compound	system	method	Ga partial atomic charge (IAO) [e]	intrinsic atomic orbital charge on the triethylenetetramine ligand [e]	IAO charge on the hydroxide ligand [e]	average H2O ligand charge (IAO) [e]	net atomic charge of the most positive H from IAO population analysis [e]
aqueous [Ga(C6H19N4)(OH)(H2O)2]³⁺	octahedral, singlet, ligand bound by 3 amine N, protonated at amine N; ligand, in any protonation state: triethylenetetramine	ωB97M-V/SMD//B3LYP-D4 with no outer waters	1.22	1.84	-0.48	0.21	0.443